[r²SCAN+rVV10] C20H10O18Sm2 in P-1: elastic stiffness constant C45 = -10.5 GPa, elastic stiffness constant C46 = 21.2 GPa, elastic stiffness constant C56 = -7.1 GPa
[r²SCAN] Hf2CoAl3 in P63/mmc: elastic stiffness constant C11 = 271 GPa, elastic stiffness constant C12 = 72.6 GPa, elastic stiffness constant C13 = 67.3 GPa, elastic stiffness constant C33 = 280 GPa, elastic stiffness constant C44 = 112 GPa
[r²SCAN+U] AgCo(SO4)2 in P-1: elastic stiffness constant C44 = 26.7 GPa, elastic stiffness constant C55 = 22.7 GPa, elastic stiffness constant C66 = 30.5 GPa, elastic stiffness constant C14 = -2.6 GPa, elastic stiffness constant C15 = -2.1 GPa, elastic stiffness constant C16 = 0.4 GPa
[r²SCAN+rVV10] SrGeSe3 in C2/m: elastic stiffness constant C46 = 0.2 GPa
[r²SCAN] AuSc6Se3S2 in C2/m: elastic stiffness constant C46 = 20.8 GPa
[r²SCAN] Mn2CoAl in F-43m: elastic stiffness constant C11 = 169 GPa, elastic stiffness constant C12 = 74.3 GPa, elastic stiffness constant C44 = 146 GPa
[r²SCAN+rVV10] C5H16N2O11S2U in P-1: elastic stiffness constant C45 = 2.5 GPa, elastic stiffness constant C46 = -2.0 GPa, elastic stiffness constant C56 = -0.3 GPa
[r²SCAN] V8Ga3 in C2/m: elastic stiffness constant C46 = 1.1 GPa